Q: What does r²SCAN give for theta-phase CuAl2, (101)[010] symmetric tilt GB, Mn on Al site (segregation site: most compressed Al, boundary area per solute atom = 0.92 nm²) (remark: not checked against measurements; a lower structure of the clean boundary exists)?
A: The segregation energy from a substitutional site in bulk CuAl2 (negative if bound) is 0.09 eV.